We ran r²SCAN on a Ga atom (bonded to 4 O; 2.59 Å from the defect) at interstitial H (charge -1; as a hydroxyl; nearest metals Zn at 2.4 Å, Zn at 2.4 Å, Zn at 2.5 Å, Zn at 2.5 Å and Ga at 2.6 Å) in amorphous InGaZnO4 of low density (4.75 g/cm³) (remark: not checked against measurements; a learned potential made the glass; it may ionize in a larger cell; metals trap two of the electrons, and in HSE06 such forms are almost never as stable as charge +1; without the cell's charged background, about 0.2 eV higher per unit of positive charge; with the core hole its sign may differ) and found that its initial-state Ga 1s core-level binding energy shift relative to the Ga average in the defect-free film is -0.27 eV and its defect-induced initial-state shift in the Ga 1s binding energy of the same atom is -0.39 eV.
When a Ga atom (bonded to 4 O; to 5 O without the defect; 3.85 Å from the defect) at interstitial H (charge -1; as H on metal; nearest metals Ga at 1.6 Å, Ga at 1.7 Å, Ga at 2.5 Å, Ga at 2.6 Å and Ga at 3.2 Å) in amorphous-phase Ga2O3 is calculated with r²SCAN (remark: not checked against measurements; a learned potential made the glass; usually not the lowest form at this charge; without the cell's charged background, about 0.2 eV higher per unit of positive charge; with the core hole its sign may differ), the initial-state Ga 1s core-level binding energy shift relative to the Ga average in the defect-free film is 0.12 eV and the defect-induced initial-state shift in the Ga 1s binding energy of the same atom is -0.12 eV.